First-principles data

[r2SCAN+SOC] 6R-PbI2 (R-3m), holes: Seebeck coefficient at 900 K (doping 1e+18 per cm³) = 753 μV/K, Seebeck coefficient at 900 K (doping 1e+19 per cm³) = 555 μV/K, Seebeck coefficient at 900 K (doping 1e+20 per cm³) = 364 μV/K, Seebeck coefficient at 900 K (doping 1e+21 per cm³) = 195 μV/K
[r2SCAN+SOC] hP12-tungsten diboride (No. 194), positive charge carriers (holes) (remark: The undoped crystal's own electrons and holes change the coefficient by 10 μV/K or more up to 10²¹ per cm³ at 300 K, up to 10²¹ at 600 K and up to 10²¹ at 900 K, and the second set's often at heavier doping and lower temperature too. Those values, of which some even have their sign reversed, hang on the overlap, and on giving electrons and holes the same relaxation time. r2SCAN can close a real gap): Seebeck coefficient at 900 K (doping 1e+18 per cm³) = -7 μV/K, Seebeck coefficient at 900 K (doping 1e+19 per cm³) = -7 μV/K, Seebeck coefficient at 900 K (doping 1e+20 per cm³) = -7 μV/K, Seebeck coefficient at 900 K (doping 1e+21 per cm³) = -7 μV/K
[HSE06+SOC] K2CdSe2O6 (No. 166), positive charge carriers (holes) (remark: The holes are so heavy that they may hop rather than move in bands, which the calculation assumes): Seebeck coefficient at 900 K (doping 1e+18 per cm³) = 838 μV/K, Seebeck coefficient at 900 K (doping 1e+19 per cm³) = 640 μV/K, Seebeck coefficient at 900 K (doping 1e+20 per cm³) = 441 μV/K, Seebeck coefficient at 900 K (doping 1e+21 per cm³) = 240 μV/K
[r2SCAN+SOC] SrCaMgP2 (Cmc21), holes: Seebeck coefficient at 900 K (doping 1e+18 per cm³) = 634 μV/K, Seebeck coefficient at 900 K (doping 1e+19 per cm³) = 437 μV/K, Seebeck coefficient at 900 K (doping 1e+20 per cm³) = 251 μV/K, Seebeck coefficient at 900 K (doping 1e+21 per cm³) = 114 μV/K